DFT results

* HfS₂, atomically thin sheet, 180°-twisted bilayer, S-on-S stacking: DFT-LDA binding energy of the two layers 0.101 J/m²
* WTe2, sheet, two layers, parallel, Te over W: rev-vdW-DF2 (remark: doubtful) binding energy of the two layers 0.310 J/m²
* Si3H, sheet, two layers, turned 180°, H over H: rev-vdW-DF2 binding energy of the two layers 0.054 J/m²
* Al₂SSe, atomically thin sheet, parallel bilayer, Se-on-Al stacking: PBE+D3(BJ) binding energy of the two layers 0.272 J/m²
* MoSeTe, atomically thin sheet, 180°-twisted bilayer, Se-on-Mo stacking: SevenNet-l3i5+D3(BJ) (machine-learned potential) binding energy of the two layers 0.564 J/m²
* CaCl₂, atomically thin sheet, two monolayers in the same orientation, chlorine above chlorine: PET-OMAD-S+D3(BJ) (machine-learned potential) binding energy of the two layers 0.157 J/m²
* BiS₃Sb, atomically thin sheet, two monolayers in the same orientation, sulfur above sulfur: PBE+D3(BJ) binding energy of the two layers 0.203 J/m²
* AsBrZn₂, atomically thin sheet, parallel bilayer, Br-on-As stacking: PBE+D3(BJ) binding energy of the two layers 0.195 J/m²